According to r²SCAN, La2PdPt3Ge4 [P-4m2] has a formation energy of -1.02 eV per atom. At the r2SCAN+rVV10 level, MgZrCl6 [P-31c] shows a mean electron effective mass of 10.00 electron masses. According to r²SCAN, Au3 Mg3 Sr1 [P6$_{3}$/m] has a states at Fermi level with spin-orbit coupling of 0.29 per eV per atom. At the HSE level, Br2 Cl6 Cr1 Sn3 [C2/m] shows a sizes of the largest moments within atomic spheres (Cr) of 3.46 μB. At the r²SCAN level, Mg2 Pd3 Sc2 [R$\bar{3}$m] shows a unscreened plasma energy of free electrons of 4.29 eV, a least unscreened plasma energy over polarisations of 3.92 eV, a lowest plasmon of 10.97 eV, a plasmonic quality −ε1/ε2 at 633 nm of 0.71, a sunlight absorbed by an opaque piece of 39 % and a daylight through a 10 nm film of 41 %. According to r²SCAN, Ag5 Ir1 Sc6 [Immm] has an elastic constant (C44) of 45.7 GPa, an elastic constant (C55) of 23.3 GPa and an elastic constant (C66) of 44.0 GPa. According to r2SCAN+rVV10, C$_{15}$H$_{14}$N$_{2}$O$_{2}$S [P$\bar{1}$] has a hole mass (at 30° from [10−1]) of 6.5 m_e, a hole mass (at 20° from [101]) of 17 m_e and a hole mass (at 14° from b) of 22 m_e. At the r2SCAN+rVV10 level, Co1 La4 Sb2 [I4/mmm] shows a colour CIELAB (L*) of 69, a colour CIELAB (a*) of 1, a colour CIELAB (b*) of 0.00 and a colour CIELAB (C*) of 1. According to r2SCAN+U, Rb2Fe(SO4)2·6H2O [P21/c] has a bulk modulus of 26 GPa. According to r2SCAN+rVV10, Bi1 Ho1 K2 S4 [P2/m] has a volume of 26.0 Å³ per atom. According to r²SCAN, Cs2 O12 Sn1 Te3 [R$\bar{3}$m] has an electron mass (in the ab plane) of 0.31 m_e and an electron mass (along c) of 0.29 m_e. According to r2SCAN+rVV10, Cu1 In1 Se4 Sn1 [I$\bar{4}$] has an electron density of states mass of 0.12 m_e, an effective density of conduction states at 300 K of 1e+18 per cm³, a distance to the next conduction band of 1.31 eV, a hole mass of 0.76 m_e, a hole density of states mass of 1.8 m_e and an effective density of valence states at 300 K of 6e+19 per cm³. According to r²SCAN, Sm2Fe17H3 [R-3m] has a states at the Fermi level per eV per atom of its element (Sm 5d) of 0.38, a states at the Fermi level per eV per atom of its element (Fe 3d) of 0.45 and a states at the Fermi level per eV per atom of its element (H 1s) of 0.068. At the r²SCAN level, Ni6 Te1 Y12 [Im$\bar{3}$] shows a wavelength (dip in reflectance) of 720 nm and a reflectance (dip in reflectance) of 47 %. According to r²SCAN, O1 Sc2 Se2 [C2/m] has an elastic constant (C11) of 123 GPa, an elastic constant (C12) of 38.9 GPa, an elastic constant (C13) of 33.3 GPa, an elastic constant (C22) of 185 GPa, an elastic constant (C23) of 37.3 GPa and an elastic constant (C33) of 100 GPa. According to r2SCAN+rVV10, Au1 F6 Ir1 [P$\bar{1}$] has a mean electron effective mass of 4.90 electron masses.